Calculated properties

According to ωB97M-V//ωB97X-D3(BJ), gaseous HfCp2(OMe)2 (name: bis(cyclopentadienyl)dimethoxohafnium) has a change in the cation's energy on relaxing from the neutral's geometry of -0.50 eV. According to DD-r2SCAN, the boron–hydrogen complex (B(C)–H(i)) in cubic carbon (C) (space group #227) (in its lowest form at each charge) has a lowest principal value of the elastic dipole (positive if it expands the crystal) (charge 0) of 9.5 eV, a middle principal value of the elastic dipole (positive if it expands the crystal) (charge 0) of 11.0 eV and a highest principal value of the elastic dipole (positive if it expands the crystal) (charge 0) of 17.8 eV. According to PBEsol, TiO2 in the rutile structure with Ta on 1 of the Ti sites and N on 1 of the O sites in 16 formula units (lowest arrangement found, stress-free, space group Cm, the ideal rutile cell's axes a ≤ b, single domain at 0 K and fixed strain) (remark: the same calculation in r2SCAN+rVV10 missed its lab check; functionals disagree on how polar it is; the cell is polar, so this may be a frozen ferroelectric's response; undoped rutile TiO2 comes out much too soft) has a permittivity between fields of ±1 MV/cm (along c) of 349, a polarization induced by 1 MV/cm (along c, in the stiffer sense) of 28.84 μC/cm², an energy density stored at 1 MV/cm (along c, in the stiffer sense) of 10.74 J/cm³, a polarization induced by 1 MV/cm (along c, in the softer sense) of 32.72 μC/cm² and an energy density stored at 1 MV/cm (along c, in the softer sense) of 11.28 J/cm³. At the rev-vdW-DF2//r2SCAN+rVV10 level, the reaction O-H* + TiCl4 → O-TiCl3* + HCl (first ligand exchange) on hydroxylated anatase TiO2(001), with 4.7 terminal OH per nm² (1.28 nm² cell) (remark: not checked against measurements; a more strongly bound state lies off this path) shows an adsorption energy before reaction (negative if bound) of -0.64 eV. According to r²SCAN, the fluorine–vacancy complex (F(O)–V(Si)) in α-quartz silica (space group #154) (charge -3, C1 symmetry, local vibrational mode: the only one found about its light atoms, mainly a stretch of Si-F, in a phonon gap) (remark: its lab check passed, but had no case like this; further local modes may be missing) has an isotope shift of the harmonic wavenumber (³⁰Si in place of ²⁸Si at a Si 1.57 Å from the defect's F) of -13.9 cm-1. At the r2SCAN+rVV10 level, the reaction SiCl2(g) → SiCl2* (addition to dangling bonds; the Si atom bridges the two sites) at the two atoms of one dimer (bare Ge and bare Ge) on clean Ge(001) 2×1 (2.56 nm² cell) (remark: not checked against measurements) shows a reaction energy (from the separated reactants to the product) of -2.24 eV. At the HSE06 ΔSCF on r2SCAN geometries level, an In atom (with a share of the trapped electrons; neighbours O at 2.10, 2.10, 2.16, 2.43 and 2.59 Å; nearest metal Ga at 2.60 Å; 2.71 Å from the defect) at interstitial H (charge -1; as a hydroxyl; nearest metals Zn at 2.4 Å, In at 2.7 Å, Ga at 2.7 Å, Zn at 2.7 Å and In at 2.8 Å) in amorphous 1:3:2 indium-gallium-zinc oxide (remark: not checked against measurements; a learned potential made the glass; metals trap two of the electrons, and in HSE06 such forms are almost never as stable as charge +1; includes a lasting rearrangement of the glass; without the cell's charged background, about 0.2 eV higher per unit of positive charge) shows a core-level In 3d binding-energy shift (relative to its element's mean in the defect-free film) of -0.91 eV. At the transition-state theory on ωB97M-V//r2SCAN+rVV10 level, butanethiol adsorbed on amorphous HfO2 film surface with an areal OH density of 6.7/nm² (1.19 nm² cell) (remark: not checked against measurements; one patch of a glass that a learned potential made) shows a Arrhenius activation energy of molecular desorption (250 °C) of 1.05 eV, a log10 of the rate constant of molecular desorption in s⁻¹ (150 °C) of 5.3, a log10 of the rate constant of molecular desorption in s⁻¹ (250 °C) of 7.7, a log10 of the rate constant of molecular desorption in s⁻¹ (350 °C) of 9.3 and a log10 of the rate constant of molecular desorption in s⁻¹ (450 °C) of 10.5. At the r2SCAN-D4/SMD//B3LYP-D4 with 12 explicit outer waters level, the formation of [Si(C2H4NO2)2(OH)4]²⁻ from [Si(C2H4NO2)(OH)5]²⁻ and C2H5NO2 in aqueous solution with release of H2O (ligand, in any protonation state: glycinate) (remark: not checked against measurements, and ωB97M-V/SMD's mean absolute error on binding constants is 1.8 log units) shows a log10 of the equilibrium constant at 25 °C of -3.8. At the r2SCAN+rVV10 level, a Si atom (in SiH2; bonded to 2 H, and to 2 Si and Ti of the surface) of reacted SiH2Cl2 (split into SiH2 (on Si and Ti) and 2 × Cl (on Ti)) on clean C54-TiSi2(001) (coverage 0.64 per nm²) (remark: the thin slab distorts; the surface is metastable, as it has a lower form; other products may be lower) shows a shortest bond length Si-H of 1.48 Å, a longest bond length Si-H of 1.62 Å, a bond length Si-Si (to the surface) of 2.31 Å, a bond length Si-Ti (to the surface) of 2.66 Å and a height above the adsorbate-free surface's top heavy atom of 1.8 Å. At the B2GP-PLYP-D3(BJ)//ωB97X-D3(BJ) level, the dissociative attachment process e + Ir(O)H2 → H⁻ + Ir(O)H in the gas phase (remark: not checked against measurements) shows a thermochemical threshold energy at 0 K of 2.34 eV. At the HSE06 level, O_i point defect near the interface of a-HfO2 on a-InGaZn4O7 (3.1 Å into the amorphous InGaZn4O7 from interface 1, bonded to 1 Ga + 1 In + 2 Zn at charge 0, bonded to 1 Ga + 1 In + 2 Zn at charge -2) (remark: one site in one model; the glass itself may hold the carrier; includes a wider rearrangement of the stack; this method missed its lab check; includes rebonding) shows a mass-weighted displacement ΔQ between the charge states (0/-2) of 9.3 amu^½ Å. At the r2SCAN-D4//ωB97X-D3(BJ) level, the gas-phase dissociation CF3CF=CH2 → CF3 + CH2=CF (parent molecule: 2,3,3,3-tetrafluoropropene) (remark: not checked against measurements) shows a bond dissociation energy at 0 K of 4.22 eV. According to r2SCAN with semicore states, an In atom (bonded to 6 O at 2.07 to 2.42 Å) in amorphous In2O3 (defect-free, quenched sample 4) (remark: such values missed their lab check, which had only other elements; a learned potential made the glass) has a quadrupole coupling C_Q of ¹¹⁵In of 138 MHz. At the r²SCAN level, an O atom (bonded to 1 In, 1 Ga and 2 Zn; 2.96 Å from the defect) at an O vacancy holding one H (charge -1; as H on metal; the missing O was bonded to 2 Ga and 1 Zn; nearest metals Ga at 1.6 Å, Zn at 1.7 Å, Ga at 2.1 Å, Ga at 3.1 Å and Zn at 3.5 Å) in amorphous phase of InGaZnO4 (3 K/ps quench) (remark: such values missed their lab check; a learned potential made the glass; it may ionize in a larger cell; metals trap two of the electrons, and in HSE06 such forms are almost never as stable as charge +1; the sign means little, as η is near 1) shows a quadrupole coupling C_Q of ¹⁷O of 2.11 MHz and a field-gradient asymmetry η of 0.90. At the transition-state theory on RPBE//r2SCAN+rVV10 level, the reaction GeH4(g) → GeH3* + H* (dissociative adsorption) at neighbouring atoms of two dimers in one row (bare Ge and bare Ge) on clean Si(001) 2×1 (2.36 nm² cell) (remark: r2SCAN+rVV10 missed its lab check on barriers; a state with two lone dangling bonds may have a lower, spin-polarized form) shows a log10 of the rate of crossing the barrier in s⁻¹ (from the gas at 1 Torr, per free site, 400 °C) of -2.1, a log10 of the rate of crossing the barrier in s⁻¹ (from the gas at 1 Torr, per free site, 600 °C) of -0.9, a log10 of the rate of crossing the barrier in s⁻¹ (from the gas at 1 Torr, per free site, 800 °C) of -0.1 and a log10 of the rate of crossing the barrier in s⁻¹ (from the gas at 1 Torr, per free site, 1000 °C) of 0.5.